Calculated properties

According to MACE-MPA-0 (machine-learned potential), L10 NiFe (P4/mmm) (+3% uniaxial strain along [001]) has an energy difference ΔE with respect to the unstrained lattice of 7.130 meV per atom and an axial stress under uniaxial loading (tensile positive) of 6.703 GPa.
According to PET-OMat-S (machine-learned potential), Mo6PtAl (Pm-3) (-1.6% biaxial strain in the (110) plane) has an energy difference ΔE with respect to the unstrained lattice of 9.172 meV per atom and a direction-averaged in-plane stress σip (positive for tension) of -5.990 GPa.
At the vdW-DF level, BN (P-6m2) (+4.5% biaxial strain in the (0001) plane, other dimensions held) shows an energy difference ΔE with respect to the unstrained lattice of 107.0 meV per atom and a direction-averaged in-plane stress σip (positive for tension) of 36.47 GPa.
According to MACE-MPA-0 (machine-learned potential), K3TaNb2O9 (Amm2) (+4.5% biaxial strain in the (100) plane) has an energy difference ΔE with respect to the unstrained lattice of 19.14 meV per atom and a direction-averaged in-plane stress σip (positive for tension) of 3.986 GPa.
According to r2SCAN, a 2D sheet of MoW₃Se₈ (strained +3% along both in-plane axes) has an energy difference ΔE with respect to the unstrained lattice of 25.26 meV per atom and an average in-plane stress (tensile positive) of 4.082 N/m.
At the PET-OMat-S+D3(BJ) (machine-learned potential) level, WMoS3Te (P3m1) (+2.25% shear strain between [1-100] and [0001]) shows an energy difference ΔE with respect to the unstrained lattice of 0.492 meV per atom and a shear component of the stress tensor of 0.358 GPa.
At the PET-OMat-S (machine-learned potential) level, PtAu (P6̄m2, no. 187) (uniaxial strain ε = -0.5% along [0001]) shows an energy difference ΔE with respect to the unstrained lattice of 0.195 meV per atom and an axial stress under uniaxial loading (tensile positive) of -0.763 GPa.
At the PET-OMat-S (machine-learned potential) level, ZnInAlO₄ (Imma, no. 74) (uniaxially strained by -4.5% along [010], zero transverse strain) shows an energy difference ΔE with respect to the unstrained lattice of 20.13 meV per atom and an axial stress under uniaxial loading (tensile positive) of -12.90 GPa.
According to PET-OMAD-S+D3(BJ) (machine-learned potential), WMo₃S₆Se₂ (Cm, no. 8) ((100) biaxial strain, ε = +1.5%) has an energy difference ΔE with respect to the unstrained lattice of 6.436 meV per atom and a direction-averaged in-plane stress σip (positive for tension) of 4.013 GPa.
According to MACE-MPA-0 (machine-learned potential), Sc₅InN₆ (P2/m, no. 10) (uniaxial strain ε = -2% along [010]) has an energy difference ΔE with respect to the unstrained lattice of 5.580 meV per atom and an axial stress under uniaxial loading (tensile positive) of -7.771 GPa.
At the CHGNet 0.3.0 (machine-learned potential) level, C15 YRh₂ ((001) biaxial strain, ε = -0.75%) shows an energy difference ΔE with respect to the unstrained lattice of 0.946 meV per atom and a direction-averaged in-plane stress σip (positive for tension) of -1.120 GPa.
At the PBEsol level, In2PAs (P-4m2) (+3% uniaxial strain along [001]) shows an energy difference ΔE with respect to the unstrained lattice of 3.850 meV per atom and an axial stress under uniaxial loading (tensile positive) of 1.600 GPa.
At the MACE-MPA-0+D3(BJ) (machine-learned potential) level, MoWSe₄ (P3̄m1, no. 164) (uniaxial strain ε = +2.4% along [112̄0]) shows an energy difference ΔE with respect to the unstrained lattice of 6.052 meV per atom and an axial stress under uniaxial loading (tensile positive) of 3.796 GPa.
At the PBE+D3(BJ) level, Sn₃SiSe₈ (P3̄m1, no. 164) ((0001) biaxial strain, ε = -1.5%) shows an energy difference ΔE with respect to the unstrained lattice of 4.723 meV per atom and a direction-averaged in-plane stress σip (positive for tension) of -2.061 GPa.
At the Stillinger-Weber (force field) level, Cd₃HgZn₂Se₆ (P3m1, no. 156) ((0001) biaxial strain, ε = -0.75%) shows an energy difference ΔE with respect to the unstrained lattice of 1.103 meV per atom and a direction-averaged in-plane stress σip (positive for tension) of -0.916 GPa.
According to PET-MAD-S 1.6 (machine-learned potential), Al₃GaBi₄ (P4̄3m, no. 215) ((001) biaxial strain, ε = +0.5%) has an energy difference ΔE with respect to the unstrained lattice of 0.249 meV per atom and a direction-averaged in-plane stress σip (positive for tension) of 0.280 GPa.